DFT results

formula  space group  functional  remark  result
AlScSe₃  No. 36  r2SCAN, of the electrons alone, at long wavelengths  -  linear birefringence 0.347; refr. index 2.532
CuDyIn₂Te₃  No. 160  HSE06  4f levels left out  computed energy gap 0.0 eV
FeLi₂NiO₄  No. 10  r2SCAN+U  -  ρ 4.55 g/cc; decomposition energy (negative if stable) 37 meV per atom; density of states at the Fermi level 0.25 per eV per atom
HK₂NbO₄  No. 1  r²SCAN  -  electronic part of the relative permittivity at the r²SCAN level 3.67